Task: estimate the M06 result for LiBiOSe (space group P4/nmm) ((001) in-plane biaxial strain of -0.75%).
Answer: calculated band gap 3.0 eV